Formula	Space group	System	Method	Remark	Reduction in lattice thermal conductivity at 300 K [%]	Defect contribution to the thermal resistivity at 300 K [m K/kW]
C (carbon)	Fd-3m, No. 227	S_C, q = +1, 1 unpaired spin, defect density 1e20 cm⁻³, without phonon-carrier scattering	r2SCAN + T-matrix and Boltzmann transport	this method missed its lab check on dopants that give free carriers; leaves out scattering by the defect's spin or reorientation	75	1.3